Calculated properties

Calculations on gaseous Zr(OMe)4(PH3) (name: tetramethoxo(phosphine)zirconium) with binary-encounter-Bethe (BEB) theory on G0W0 levels//ωB97X-D3(BJ) (remark: not checked against measurements) yield an electron-impact TICS at 70 eV of 29.9 Å², an electron-impact TICS at 100 eV of 29.4 Å², an electron-impact TICS at 200 eV of 23.7 Å², an electron-impact TICS at 500 eV of 14.1 Å² and an electron-impact TICS at 1000 eV of 8.59 Å².
Calculations on gaseous SeS2 (name: selenium disulfide) with binary-encounter-Bethe (BEB) theory on G0W0 levels//ωB97X-D3(BJ) (remark: not checked against measurements; spin-contaminated) yield an electron-impact TICS at 70 eV of 11.9 Å², an electron-impact TICS at 100 eV of 11.0 Å², an electron-impact TICS at 200 eV of 8.09 Å², an electron-impact TICS at 500 eV of 4.46 Å² and an electron-impact TICS at 1000 eV of 2.63 Å².
Calculations on gaseous AlMe2(CH2Ph) (name: (benzyl)dimethylaluminium) with binary-encounter-Bethe (BEB) theory on G0W0 levels//ωB97X-D3(BJ) (remark: not checked against measurements) yield an electron-impact TICS at 70 eV of 27.1 Å², an electron-impact TICS at 100 eV of 25.9 Å², an electron-impact TICS at 200 eV of 20.1 Å², an electron-impact TICS at 500 eV of 11.5 Å² and an electron-impact TICS at 1000 eV of 6.94 Å².
Calculations on gaseous CoF(CO)3 (name: tricarbonylfluorocobalt) with binary-encounter-Bethe (BEB) theory on G0W0 levels//ωB97X-D3(BJ) (remark: not checked against measurements; a ground state's spin is unsure) yield an electron-impact TICS at 70 eV of 13.0 Å², an electron-impact TICS at 100 eV of 13.7 Å², an electron-impact TICS at 200 eV of 12.4 Å², an electron-impact TICS at 500 eV of 8.19 Å² and an electron-impact TICS at 1000 eV of 5.24 Å².
Calculations on gaseous GeH2I (name: iodogermyl radical) with binary-encounter-Bethe (BEB) theory on G0W0 levels//ωB97X-D3(BJ) (remark: not checked against measurements) yield an electron-impact TICS at 70 eV of 10.2 Å², an electron-impact TICS at 100 eV of 9.19 Å², an electron-impact TICS at 200 eV of 6.56 Å², an electron-impact TICS at 500 eV of 3.55 Å² and an electron-impact TICS at 1000 eV of 2.08 Å².
Calculations on gaseous GeCl(NMe2) (name: chloro(dimethylamido)germanium) with binary-encounter-Bethe (BEB) theory on G0W0 levels//ωB97X-D3(BJ) (remark: not checked against measurements) yield an electron-impact TICS at 70 eV of 15.6 Å², an electron-impact TICS at 100 eV of 14.9 Å², an electron-impact TICS at 200 eV of 11.5 Å², an electron-impact TICS at 500 eV of 6.57 Å² and an electron-impact TICS at 1000 eV of 3.94 Å².
With binary-encounter-Bethe (BEB) theory on G0W0 levels//ωB97X-D3(BJ), we obtain for gaseous Pd(allyl)(OH) (name: (allyl)(hydroxo)palladium) (remark: not checked against measurements) an electron-impact TICS at 70 eV of 16.7 Å², an electron-impact TICS at 100 eV of 16.5 Å², an electron-impact TICS at 200 eV of 13.5 Å², an electron-impact TICS at 500 eV of 8.18 Å² and an electron-impact TICS at 1000 eV of 5.02 Å².
With binary-encounter-Bethe (BEB) theory on G0W0 levels//ωB97X-D3(BJ), we obtain for gaseous OsBr3 (name: osmium tribromide) (remark: not checked against measurements) an electron-impact TICS at 70 eV of 18.8 Å², an electron-impact TICS at 100 eV of 17.7 Å², an electron-impact TICS at 200 eV of 13.4 Å², an electron-impact TICS at 500 eV of 7.62 Å² and an electron-impact TICS at 1000 eV of 4.55 Å².
Calculations on gaseous Al(allyl)Me2 (name: (allyl)dimethylaluminium) with binary-encounter-Bethe (BEB) theory on G0W0 levels//ωB97X-D3(BJ) (remark: not checked against measurements) yield an electron-impact TICS at 70 eV of 18.1 Å², an electron-impact TICS at 100 eV of 17.3 Å², an electron-impact TICS at 200 eV of 13.3 Å², an electron-impact TICS at 500 eV of 7.59 Å² and an electron-impact TICS at 1000 eV of 4.55 Å².
With binary-encounter-Bethe (BEB) theory on G0W0 levels//ωB97X-D3(BJ), we obtain for gaseous SiMe3(NMe2) (name: (dimethylamino)trimethylsilane (DMATMS)) (remark: not checked against measurements) an electron-impact TICS at 70 eV of 21.8 Å², an electron-impact TICS at 100 eV of 21.0 Å², an electron-impact TICS at 200 eV of 16.4 Å², an electron-impact TICS at 500 eV of 9.44 Å² and an electron-impact TICS at 1000 eV of 5.68 Å².
Calculations on gaseous PO(OMe)2 (name: dimethoxooxophosphorus) with binary-encounter-Bethe (BEB) theory on G0W0 levels//ωB97X-D3(BJ) (remark: not checked against measurements) yield an electron-impact TICS at 70 eV of 13.5 Å², an electron-impact TICS at 100 eV of 13.5 Å², an electron-impact TICS at 200 eV of 11.2 Å², an electron-impact TICS at 500 eV of 6.80 Å² and an electron-impact TICS at 1000 eV of 4.17 Å².
With binary-encounter-Bethe (BEB) theory on G0W0 levels//ωB97X-D3(BJ), we obtain for gaseous SiCl3(NMe2) (name: trichloro(dimethylamino)silane) (remark: not checked against measurements) an electron-impact TICS at 70 eV of 20.9 Å², an electron-impact TICS at 100 eV of 20.1 Å², an electron-impact TICS at 200 eV of 15.6 Å², an electron-impact TICS at 500 eV of 9.01 Å² and an electron-impact TICS at 1000 eV of 5.41 Å².
With binary-encounter-Bethe (BEB) theory on G0W0 levels//ωB97X-D3(BJ), we obtain for gaseous Nb(SiMe3)F4 (name: tetrafluoro(trimethylsilyl)niobium) (remark: not checked against measurements) an electron-impact TICS at 70 eV of 20.9 Å², an electron-impact TICS at 100 eV of 21.1 Å², an electron-impact TICS at 200 eV of 17.6 Å², an electron-impact TICS at 500 eV of 10.9 Å² and an electron-impact TICS at 1000 eV of 6.71 Å².
Calculations on gaseous SiCl4(PMe3) (name: tetrachloro(trimethylphosphine)silicon) with binary-encounter-Bethe (BEB) theory on G0W0 levels//ωB97X-D3(BJ) (remark: not checked against measurements) yield an electron-impact TICS at 70 eV of 30.2 Å², an electron-impact TICS at 100 eV of 28.7 Å², an electron-impact TICS at 200 eV of 22.0 Å², an electron-impact TICS at 500 eV of 12.5 Å² and an electron-impact TICS at 1000 eV of 7.47 Å².
Calculations on gaseous Ta(NEt)H3 (name: (ethylimido)trihydridotantalum) with binary-encounter-Bethe (BEB) theory on G0W0 levels//ωB97X-D3(BJ) (remark: not checked against measurements) yield an electron-impact TICS at 70 eV of 14.7 Å², an electron-impact TICS at 100 eV of 14.1 Å², an electron-impact TICS at 200 eV of 11.0 Å², an electron-impact TICS at 500 eV of 6.40 Å² and an electron-impact TICS at 1000 eV of 3.86 Å².
Calculations on gaseous As(SiH3)2 (name: bis(silyl)arsenic) with binary-encounter-Bethe (BEB) theory on G0W0 levels//ωB97X-D3(BJ) (remark: not checked against measurements) yield an electron-impact TICS at 70 eV of 13.7 Å², an electron-impact TICS at 100 eV of 12.5 Å², an electron-impact TICS at 200 eV of 9.04 Å², an electron-impact TICS at 500 eV of 4.92 Å² and an electron-impact TICS at 1000 eV of 2.89 Å².